rev-vdW-DF2//r2SCAN+rVV10 gives the reaction Sn* + 4 F* + Al(CH3)3(g) → Sn vacancy + SnF3(CH3)(g) + AlF(CH3)2(g) at a top Sn atom (originally bonded to 5 O and 1 F) on SnO2(110) (rutile, fluorinated, F coverage 9.3 nm⁻²) (A = 1.29 nm² per surface cell) (remark: r2SCAN+rVV10 missed its lab check on which materials etch; sensitive to the slab's thickness) an overall reaction energy per atom removed of 2.80 eV.
LAK + Landauer transport predicts that B at the (11-22)[1-100] symmetric tilt grain boundary in hcp Ru (interstitial, 4.23 solute atoms per nm²) (remark: the same calculation in r2SCAN missed its lab check on pure metals' clean boundaries; may not be converged) has a specific resistance added to the clean boundary's of 0.013 fΩ m², a specific resistance of 0.407 fΩ m², a mean electron reflection probability of 40.6 % and a Landauer conductance per area of 0.9988 ×10¹⁵ S/m².